Task: estimate the ωB97M-V//PBE0-D3(BJ) result for the gas-phase reaction Si(OiPr)4 + NH3 → Si(NH2)(OiPr)3 + iPrOH (remark: not checked against measurements).
Answer: enthalpy change of the reaction at 298 K 55.8 kJ mol⁻¹, ΔG_r at 298 K and 1 bar 40 kJ mol⁻¹, ΔG_r at 500 K and 1 bar 27 kJ mol⁻¹ and ΔG_r at 700 K and 1 bar 13 kJ mol⁻¹

Task: estimate the CCSD(T)//PBE0-D3(BJ) result for the gas-phase reaction TaCl5 + H2O → TaCl4(OH) + HCl (remark: not checked against measurements).
Answer: enthalpy change of the reaction at 298 K -9.3 kJ mol⁻¹

Task: estimate the ωB97M-V//ωB97X-D3(BJ) result for AlH(CH3)2 + SiH2 → Al(SiH3)(CH3)2 (insertion, gas phase).
Answer: ΔH of reaction at 298 K -219.1 kJ mol⁻¹, Gibbs free energy of reaction at 100 °C and 1 bar -166.4 kJ mol⁻¹, Gibbs free energy of reaction at 200 °C and 1 bar -151.8 kJ mol⁻¹, Gibbs free energy of reaction at 300 °C and 1 bar -137.2 kJ mol⁻¹ and Gibbs free energy of reaction at 400 °C and 1 bar -122.7 kJ mol⁻¹

Task: estimate the PBE0-D3(BJ) result for the gas-phase reaction GeCl3(NHEt) → GeHCl3 + HN=CHMe (remark: not checked against measurements).
Answer: enthalpy change of the reaction at 298 K 119.1 kJ mol⁻¹ and entropy of reaction, ΔS_rxn (T = 298 K, P = 1 bar) 159 J/(mol K)

Task: estimate the r2SCAN-D4//PBE0-D3(BJ) result for the gas-phase reaction Ta(NMe2)5 + SiH4 → TaH(NMe2)4 + SiH3(NMe2) (remark: not checked against measurements).
Answer: enthalpy change of the reaction at 298 K 24.9 kJ mol⁻¹

Task: estimate the CCSD(T)//PBE0-D3(BJ) result for the gas-phase reaction AlH2(EtCp) → AlH2(CH3) + cyclo[C(CH2)CHCHCHCH] (remark: not checked against measurements).
Answer: molar reaction enthalpy at 298 K 149.5 kJ mol⁻¹

Task: estimate the PBE0-D3(BJ)//ωB97X-D3(BJ) result for the gas-phase ligand-exchange reaction RuF5 + BH3 → RuHF4 + BH2F (remark: not checked against measurements).
Answer: ΔH of reaction at 298 K -234.8 kJ mol⁻¹

Task: estimate the r2SCAN-D4//ωB97X-D3(BJ) result for the gas-phase reaction Mo(cyclo[CH2CHCHCHCHCHCH])(CO)2 + cyclo[NHSiH2NHSiH2] → MoH(cyclo[CH2CHCHCHCHCHCH])(cyclo[NSiH2NHSiH2])(CO)2 (second reactant: a molecular model of a silazane ring of two Si; surface modeled: silicon nitride) (remark: not checked against measurements; a structure keeps a stray imaginary mode).
Answer: ΔH of reaction at 298 K -50.1 kJ mol⁻¹

Task: estimate the ωB97M-V//PBE0-D3(BJ) result for the gas-phase reaction Al(EtCp)(CH3)2 → AlH(CH3)2 + cyclo[C(CHCH3)CHCHCHCH] (remark: this method missed its lab check).
Answer: molar reaction enthalpy at 298 K 185.0 kJ mol⁻¹

Task: estimate the r2SCAN-D4//PBE0-D3(BJ) result for the gas-phase reaction AlH2I → AlH2 + I (remark: not checked against measurements).
Answer: molar reaction enthalpy at 298 K 342.7 kJ mol⁻¹

Task: estimate the rev-vdW-DF2//PBE0-D3(BJ) result for the gas-phase reaction Al(N(CH3)2)2(CH3) → Al(N(CH3)2)2 + CH3 (remark: not checked against measurements).
Answer: molar reaction enthalpy at 298 K 333.4 kJ mol⁻¹

Task: estimate the PW6B95-D3(BJ)//ωB97X-D3(BJ) result for the gas-phase oxidative addition CuI + SiH2Cl2 → CuH(SiHCl2)I (remark: the same calculation in ωB97M-V missed its lab check on transition metals' reaction enthalpies; a species has a lower, rearranged form; a species is a high-lying triplet, not what would really form).
Answer: ΔH of reaction at 298 K 183.9 kJ mol⁻¹

Task: estimate the RPBE//PBE0-D3(BJ) result for the gas-phase reaction Al(Me-amd)Cl2 → Al(Me-amd)Cl + Cl (Me-amd: N,N'-dimethylacetamidinate) (remark: not checked against measurements).
Answer: molar reaction enthalpy at 298 K 473.0 kJ mol⁻¹

Task: estimate the rev-vdW-DF2//PBE0-D3(BJ) result for the gas-phase reaction Al(iPr-amd)(C2H5)2 → Al(C2H5)2 + iPr-amd (iPr-amd: N,N'-diisopropylacetamidinate) (remark: not checked against measurements).
Answer: molar reaction enthalpy at 298 K 479.5 kJ mol⁻¹

Q: What does ωB97M-V//PBE0-D3(BJ) give for the gas-phase reaction SiH4 + H2O → SiH3(OH) + H2?
A: The enthalpy change of the reaction at 298 K is -68.2 kJ mol⁻¹, the ΔG_r at 298 K and 1 bar is -67 kJ mol⁻¹, the ΔG_r at 500 K and 1 bar is -66 kJ mol⁻¹ and the ΔG_r at 700 K and 1 bar is -67 kJ mol⁻¹.

Q: What does ωB97M(2)//PBE0-D3(BJ) give for the gas-phase reaction Ru(EtCp)Et(CO)2 + SiH4 → Ru(EtCp)H(CO)2 + SiH3Et (remark: not checked against measurements)?
A: The enthalpy change of the reaction at 298 K is -56.5 kJ mol⁻¹.

Q: What does r2SCAN-D4//PBE0-D3(BJ) give for the gas-phase reaction SiH3(OEt) → SiH4 + MeCHO (remark: not checked against measurements)?
A: The enthalpy change of the reaction at 298 K is 145.4 kJ mol⁻¹.

Q: What does CCSD(T)//PBE0-D3(BJ) give for the gas-phase reaction GaCl2(OtBu) → GaCl2(OH) + Me2C=CH2 (remark: not checked against measurements)?
A: The enthalpy change of the reaction at 298 K is 61.2 kJ mol⁻¹.

Task: estimate the PW6B95-D3(BJ)//ωB97X-D3(BJ) result for the gas-phase oxidative addition Ir(C2H4)Cp + SiH2Cl2 → Ir(SiH2Cl)(C2H4)CpCl (remark: the same calculation in ωB97M-V missed its lab check on transition metals' reaction enthalpies).
Answer: ΔH of reaction at 298 K -171.8 kJ mol⁻¹

Q: What does ωB97M-V//PBE0-D3(BJ) give for the gas-phase reaction TiH(NEtMe)3 → Ti(NEtMe)2 + HNEtMe (remark: not checked against measurements; unsure, as CCSD(T) disagrees)?
A: The enthalpy change of the reaction at 298 K is 231.0 kJ mol⁻¹, the ΔG_r at 298 K and 1 bar is 169 kJ mol⁻¹, the ΔG_r at 500 K and 1 bar is 125 kJ mol⁻¹ and the ΔG_r at 700 K and 1 bar is 82 kJ mol⁻¹.

Q: What does ωB97M-V//ωB97X-D3(BJ) give for the gas-phase protolysis Rh(MeCp)(chd) + HCl → Rh(chd)Cl + MeCpH (MeCpH: 1-methylcyclopentadiene, chd: 1,3-cyclohexadiene) (remark: this method missed its lab check on transition metals' reaction enthalpies)?
A: The ΔH of reaction at 298 K is 91.0 kJ mol⁻¹, the Gibbs free energy of reaction at 100 °C and 1 bar is 71.7 kJ mol⁻¹, the Gibbs free energy of reaction at 200 °C and 1 bar is 66.9 kJ mol⁻¹, the Gibbs free energy of reaction at 300 °C and 1 bar is 62.2 kJ mol⁻¹ and the Gibbs free energy of reaction at 400 °C and 1 bar is 57.7 kJ mol⁻¹.

Task: estimate the r2SCAN-D4//ωB97X-D3(BJ) result for the gas-phase reaction Ru(C2H5)Cp(CO)2 + SiCl(OSiH3)3 → RuCpCl(CO)2 + Si(OSiH3)3(CH2CH3) (second reactant: a molecular model of a chloride; surface modeled: silica) (remark: not checked against measurements).
Answer: ΔH of reaction at 298 K 8.4 kJ mol⁻¹

Task: estimate the ωB97M(2)//PBE0-D3(BJ) result for the gas-phase reaction SiH3Cl → SiHCl + H2.
Answer: enthalpy change of the reaction at 298 K 197.9 kJ mol⁻¹

Q: What does PBE0-D3(BJ) give for the gas-phase reaction GaH2(SMe) → GaH + MeSH (remark: not checked against measurements)?
A: The enthalpy change of the reaction at 298 K is 159.6 kJ mol⁻¹ and the entropy of reaction, ΔS_rxn (T = 298 K, P = 1 bar) is 135 J/(mol K).

Q: What does r2SCAN-D4//PBE0-D3(BJ) give for the gas-phase reaction Ge(Me-amd)2 + H2O → Ge(OH)(Me-amd) + HMe-amd (Me-amd: N,N'-dimethylacetamidinato) (remark: not checked against measurements)?
A: The enthalpy change of the reaction at 298 K is -14.8 kJ mol⁻¹.

Task: estimate the PBE0-D3(BJ) result for the gas-phase reaction RhCl3 + SiH4 → RhHCl2 + SiH3Cl (remark: not checked against measurements; a ground state's spin is unsure).
Answer: enthalpy change of the reaction at 298 K -104.4 kJ mol⁻¹ and entropy of reaction, ΔS_rxn (T = 298 K, P = 1 bar) 24 J/(mol K)

Task: estimate the ωB97M-V//PBE0-D3(BJ) result for the gas-phase reaction Al(N(CH3)2)F2 → AlF2 + N(CH3)2 (remark: not checked against measurements).
Answer: molar reaction enthalpy at 298 K 395.3 kJ mol⁻¹

Q: What does PBE0-D3(BJ)//ωB97X-D3(BJ) give for the gas-phase oxidative addition Rh(acac) + HCl → RhH(acac)Cl (acac: acetylacetonate) (remark: the same calculation in ωB97M-V missed its lab check on transition metals' reaction enthalpies; a ground state's spin is unsure)?
A: The ΔH of reaction at 298 K is -159.4 kJ mol⁻¹.

Task: estimate the r2SCAN-D4//ωB97X-D3(BJ) result for the gas-phase ligand-exchange reaction WOCl4 + Al(C2H5)3 → WO(C2H5)Cl3 + Al(C2H5)2Cl (remark: not checked against measurements).
Answer: ΔH of reaction at 298 K -81.0 kJ mol⁻¹

Task: estimate the r2SCAN-D4//ωB97X-D3(BJ) result for the gas-phase addition pathway from RuO4 + CH3OH to RuO2(OHCH2O)(OH) (remark: not checked against measurements).
Answer: ΔH of reaction at 298 K -133.3 kJ mol⁻¹

Task: estimate the PW6B95-D3(BJ)//ωB97X-D3(BJ) result for the gas-phase ligand exchange TiF4 + Al(C2H5)3 → Ti(C2H5)F3 + Al(C2H5)2F (remark: not checked against measurements).
Answer: ΔH of reaction at 298 K -27.2 kJ mol⁻¹

Q: What does ωB97M-V//PBE0-D3(BJ) give for the gas-phase reaction GaMe2(OiPr) + HF → GaMeF(OiPr) + CH4?
A: The enthalpy change of the reaction at 298 K is -106.0 kJ mol⁻¹, the ΔG_r at 298 K and 1 bar is -101 kJ mol⁻¹, the ΔG_r at 500 K and 1 bar is -98 kJ mol⁻¹ and the ΔG_r at 700 K and 1 bar is -94 kJ mol⁻¹.